Simulation summary

We ran DFT (r2SCAN) on Si: silicon with 1 N and 2 O added, and 2 Si removed, in charge state −1, structure 30a18e and found that its energy relative to the initial configuration is -0.51 eV.